Simulation summary

r2SCAN+U gives Ba4LaMn3O12 (space group R-3m) a mean Bader effective charge Q_B of Ba of 1.61 e, a mean Bader effective charge Q_B of La of 2.11 e, a mean Bader effective charge Q_B of Mn of 1.97 e and a mean Bader effective charge Q_B of O of -1.21 e. r²SCAN gives W3VNb4 (space group Pmmm, orthorhombic) a mean Bader effective charge Q_B of Nb of 0.53 e, a mean Bader effective charge Q_B of V of 0.34 e and a mean Bader effective charge Q_B of W of -0.82 e. r²SCAN predicts that Ga4AuPt3Ca2 (space group P-4m2, tetragonal) has a mean Bader effective charge Q_B of Ca of 1.47 e, a mean Bader effective charge Q_B of Pt of -1.36 e, a mean Bader effective charge Q_B of Au of -0.82 e and a mean Bader effective charge Q_B of Ga of 0.49 e. r²SCAN predicts that Sc2Fe9Al8 (space group R-3m) has a mean Bader effective charge Q_B of Sc of 1.52 e, a mean Bader effective charge Q_B of Fe of -1.33 e and a mean Bader effective charge Q_B of Al of 1.12 e. r2SCAN+rVV10 gives SnSr2GeTe4 (space group P2/m, monoclinic) a mean Bader effective charge Q_B of Sr of 1.45 e, a mean Bader effective charge Q_B of Sn of 0.78 e, a mean Bader effective charge Q_B of Ge of 0.59 e and a mean Bader effective charge Q_B of Te of -1.07 e. r2SCAN+rVV10 gives Pd2AgTe6 (space group C2/m, monoclinic) a mean Bader effective charge Q_B of Ag of 0.15 e, a mean Bader effective charge Q_B of Pd of -0.15 e and a mean Bader effective charge Q_B of Te of 0.03 e. r2SCAN+rVV10 predicts that BiAu2BaSb (space group P4/nmm, tetragonal) has a mean Bader effective charge Q_B of Ba of 1.35 e, a mean Bader effective charge Q_B of Au of -0.75 e, a mean Bader effective charge Q_B of Bi of 0.09 e and a mean Bader effective charge Q_B of Sb of 0.06 e. r2SCAN+U+rVV10 predicts that Mo3N2Cl11 (space group Pca2_1, orthorhombic) has a mean Bader effective charge Q_B of Mo of 2.22 e, a mean Bader effective charge Q_B of N of -0.86 e and a mean Bader effective charge Q_B of Cl of -0.45 e. r²SCAN predicts that BiGd2O2 (space group I4/mmm, tetragonal) has a mean Bader effective charge Q_B of Gd of 1.98 e, a mean Bader effective charge Q_B of Bi of -1.21 e and a mean Bader effective charge Q_B of O of -1.37 e. r²SCAN gives IrRhCr2 (space group Cmmm, orthorhombic) a mean Bader effective charge Q_B of Cr of 0.88 e, a mean Bader effective charge Q_B of Rh of -0.71 e and a mean Bader effective charge Q_B of Ir of -1.05 e. r2SCAN+U predicts that W2Cr3Mn3O16 (space group P1, triclinic) has a mean Bader effective charge Q_B of Mn of 1.94 e, a mean Bader effective charge Q_B of Cr of 1.88 e, a mean Bader effective charge Q_B of W of 3.20 e and a mean Bader effective charge Q_B of O of -1.12 e. r²SCAN predicts that Sn6AuPt3 (space group R-3m, rhombohedral) has a mean Bader effective charge Q_B of Pt of -1.22 e, a mean Bader effective charge Q_B of Au of -0.59 e and a mean Bader effective charge Q_B of Sn of 0.71 e. r²SCAN gives ZnZrSc (space group Cmcm, orthorhombic) a mean Bader effective charge Q_B of Sc of 1.39 e, a mean Bader effective charge Q_B of Zr of -0.24 e and a mean Bader effective charge Q_B of Zn of -1.15 e. r²SCAN predicts that stannic oxide (space group I4/m, tetragonal) has a mean Bader effective charge Q_B of Sn of 2.58 e and a mean Bader effective charge Q_B of O of -1.29 e. r2SCAN+rVV10 gives metaarsenous acid (space group Pna2_1, orthorhombic) a mean Bader effective charge Q_B of H of 0.64 e, a mean Bader effective charge Q_B of As of 1.83 e and a mean Bader effective charge Q_B of O of -1.24 e. r²SCAN predicts that L1₂-ordered AgPd3 has a mean Bader effective charge Q_B of Pd of -0.05 e and a mean Bader effective charge Q_B of Ag of 0.16 e. r2SCAN+rVV10 predicts that LiCl3 (space group P2_1/m, monoclinic) has a mean Bader effective charge Q_B of Li of 0.91 e and a mean Bader effective charge Q_B of Cl of -0.30 e. r²SCAN gives CsGaUO10P2 (space group P-1, triclinic) a mean Bader effective charge Q_B of Cs of 0.93 e, a mean Bader effective charge Q_B of Ga of 2.06 e, a mean Bader effective charge Q_B of U of 3.11 e, a mean Bader effective charge Q_B of P of 3.89 e and a mean Bader effective charge Q_B of O of -1.39 e. r²SCAN gives GaCuFrF6 (space group Imma, orthorhombic) a mean Bader effective charge Q_B of Fr of 0.96 e, a mean Bader effective charge Q_B of Cu of 1.46 e, a mean Bader effective charge Q_B of Ga of 2.21 e and a mean Bader effective charge Q_B of F of -0.77 e. r²SCAN gives Co4MnVSi2 (space group R-3m, rhombohedral) a mean Bader effective charge Q_B of V of 1.09 e, a mean Bader effective charge Q_B of Mn of 0.64 e, a mean Bader effective charge Q_B of Co of -0.43 e and a mean Bader effective charge Q_B of Si of -0.01 e. r²SCAN predicts that Sc6CBi2 (space group Fm-3m, cubic) has a mean Bader effective charge Q_B of Sc of 1.10 e, a mean Bader effective charge Q_B of C of -2.41 e and a mean Bader effective charge Q_B of Bi of -2.10 e. r²SCAN gives PbAl2GeO6 (space group C2/c) a mean Bader effective charge Q_B of Pb of 1.47 e, a mean Bader effective charge Q_B of Al of 2.57 e, a mean Bader effective charge Q_B of Ge of 2.49 e and a mean Bader effective charge Q_B of O of -1.52 e. r²SCAN predicts that BaPtGeO6 (space group P312) has a mean Bader effective charge Q_B of Ba of 1.71 e, a mean Bader effective charge Q_B of Pt of 1.96 e, a mean Bader effective charge Q_B of Ge of 2.50 e and a mean Bader effective charge Q_B of O of -1.03 e. r²SCAN predicts that Pt3Ir2Rh4 (space group C2/m, monoclinic) has a mean Bader effective charge Q_B of Rh of 0.15 e, a mean Bader effective charge Q_B of Ir of 0.03 e and a mean Bader effective charge Q_B of Pt of -0.21 e.